[GGA-PBEsol] Ca3Zn5Ge (Imm2): thermal pressure coefficient at 300 K (PBEsol) = 3.24 MPa/K
[r2SCAN meta-GGA] tetragonal VFe3N (P4/mmm): magnetic moment = 1.5 μB/atom